Calculated properties

| formula | symmetry | case | method | remark | result |
|---|---|---|---|---|---|
| Hf2CuGa | Fm-3m | (110) surface, 6.9 Å film | HSE06 hybrid DFT | - | density of states within about 0.2 eV of the Fermi level 0.657 states/eV per atom |
| Zn2Au2YMg(11-20) slab | P-3m1 | 4.4 Å thick | r2SCAN meta-GGA | - | density of states within about 0.2 eV of the Fermi level 0.663 states/eV per atom |
| Y8Ag2Ga | - | (100) film, about 8 Å thick (on the ordered crystal's own axes) | DFT-LDA | - | density of states within about 0.2 eV of the Fermi level 1.324 states/eV per atom |
| ordered Hf0.2Zr0.4Ti0.4N(010) slab | Immm | 8.9 Å thick | r2SCAN meta-GGA | - | density of states within about 0.2 eV of the Fermi level 0.487 states/eV per atom |
| Co2TiSe3 | P21/m | free-standing 2D crystal, thickness 1 layer | r2SCAN+rVV10 | doubtful | density of states within about 0.2 eV of the Fermi level 0.339 states/eV per atom |
| MoV2Ti(110) slab | F-43m | 6.5 Å thick | HSEsol+SOC | - | density of states within about 0.2 eV of the Fermi level 0.890 states/eV per atom |
| NbHfS2Te2 | P2/m | - | rVV10 | - | density of states within about 0.2 eV of the Fermi level 0.567 states/eV per atom; shear modulus (Hill average) 21.60 GPa; Young's modulus (Hill average) 54.00 GPa; Poisson's ratio (Hill average) 0.250 |
| Fe7Ir | I4/mmm | - | r2SCAN+rVV10 | - | density of states within about 0.2 eV of the Fermi level 0.581 states/eV per atom; spin polarisation near the Fermi level -58.62 %; largest spin moment on one atom 2.942 μB |
| IrRh4Al5 | P4/mmm | - | DFT (PBEsol) | - | density of states within about 0.2 eV of the Fermi level 0.246 states/eV per atom; shear modulus (Hill average) 110.0 GPa; Young's modulus (Hill average) 282.7 GPa; elastic constant C11 346.5 GPa; elastic constant C12 156.6 GPa; elastic constant C13 157.2 GPa |
| Zn3Ca2Sr(110) slab | P4/mmm | 5.2 Å thick | HSE06 hybrid DFT | - | density of states within about 0.2 eV of the Fermi level 0.594 states/eV per atom |
| Sc3BC3 | P4/mmm | (110) surface, 11.7 Å film | DFT-LDA | - | density of states within about 0.2 eV of the Fermi level 0.271 states/eV per atom |
| TaRu2 | I41/amd | (001) surface, 18.0 Å film | r2SCAN+SOC | - | density of states within about 0.2 eV of the Fermi level 0.892 states/eV per atom |
| Ir | R-3m | - | SG4 | - | density of states within about 0.2 eV of the Fermi level 1.055 states/eV per atom; mean Fermi velocity 5.388 10⁵ m/s |
| Al3Cu2Ag3(11-20) slab | P3m1 | 5.7 Å thick | DFT-LDA | doubtful | density of states within about 0.2 eV of the Fermi level 0.278 states/eV per atom |
| Ni2La3Ge2 | Immm | - | DFT (PBEsol) | - | density of states within about 0.2 eV of the Fermi level 0.918 states/eV per atom |
| Mn5V4Nb | P4/mmm | - | DFT (PBEsol) | - | density of states within about 0.2 eV of the Fermi level 0.417 states/eV per atom; shear modulus (Hill average) 112.0 GPa; Young's modulus (Hill average) 293.1 GPa; elastic constant C11 493.9 GPa; elastic constant C12 116.4 GPa; elastic constant C13 151.2 GPa |
| SnGaPt2Ca | P4/nmm | - | rVV10 | - | density of states within about 0.2 eV of the Fermi level 0.570 states/eV per atom |
| PdSc(010) slab | Cmcm | 9.8 Å thick | HSE06 hybrid DFT | - | density of states within about 0.2 eV of the Fermi level 0.537 states/eV per atom |
| InZn2AuLa | I-4m2 | - | r2SCAN+D4+SOC | - | density of states within about 0.2 eV of the Fermi level 0.622 states/eV per atom |
| SnAsTe3 | P21/m | - | HSEsol | - | density of states within about 0.2 eV of the Fermi level 0.371 states/eV per atom |
| Pd7ScAs2(100) slab | I4/mmm | 6.0 Å thick | DFT (PBEsol) | - | density of states within about 0.2 eV of the Fermi level 0.494 states/eV per atom |
| Cu5Au6(001) slab | Immm | 11.8 Å thick | r2SCAN meta-GGA | - | density of states within about 0.2 eV of the Fermi level 0.281 states/eV per atom |
| Y3CuAl5 | P-62m | - | vdW-DF3-opt1 | - | density of states within about 0.2 eV of the Fermi level 0.428 states/eV per atom |
| InRuZr6(10-10) slab | R-3 | 9.3 Å thick | HSE06 hybrid DFT | - | density of states within about 0.2 eV of the Fermi level 0.724 states/eV per atom |
| AuSn | Pnma | (001) surface, 11.1 Å film | HSE06 hybrid DFT | doubtful | density of states within about 0.2 eV of the Fermi level 0.434 states/eV per atom |
| ordered Ta2W0.5Mo0.5 | - | (110)-cut slab, thickness ≈ 9 Å, Fe substituted for the outermost W | DFT (PBEsol) | - | density of states within about 0.2 eV of the Fermi level 0.928 states/eV per atom |
| LiO2 | Pa-3 | (001) surface, 4.8 Å film | HSE06 hybrid DFT | - | density of states within about 0.2 eV of the Fermi level 0.282 states/eV per atom |
| Ni2Ti6N(100) slab | C2/m | 10.1 Å thick | r2SCAN meta-GGA | - | density of states within about 0.2 eV of the Fermi level 1.141 states/eV per atom |
| Ni3V(10-10) slab | P63/mmc | 8.5 Å thick | r2SCAN meta-GGA | - | density of states within about 0.2 eV of the Fermi level 0.683 states/eV per atom |
| Pd2Pt4Mg2B(101) slab | I4/mmm | 4.6 Å thick | HSE06 hybrid DFT | - | density of states within about 0.2 eV of the Fermi level 0.495 states/eV per atom |
| SnNi2Y2 | P4/mbm | - | WC | - | density of states within about 0.2 eV of the Fermi level 0.647 states/eV per atom |
| In2Au(311) slab | Fm-3m | 5.9 Å thick | DFT-LDA | - | density of states within about 0.2 eV of the Fermi level 0.567 states/eV per atom |